{"formula": "monoclinic Ag3 P1 S2 Te2", "sg": "Pc", "xc": "PBEsol+D3", "remark": "doubtful: it includes the strain energy of another functional's geometry", "Ag3PS4–Ag3PTe4 mixing energy (Pmn21 endmembers as reference) [meV/atom]": 29.24}